Calculations on C9H12CuN4O6 (No. 2) with r2SCAN+rVV10 yield a field gradient Vzz (Cu) of -13.1 ×10²¹ V/m², a field gradient's asymmetry (Cu) of 0.10, a quadrupole coupling size (Cu) of 69.5 MHz and a highest NQR line (Cu) of 34.8 MHz.
With r2SCAN+rVV10, we obtain for C20H22N2O10S2Zn (No. 12) a hole mass (along b) of 2.4 m_e and a hole mass (along a) of 12 m_e.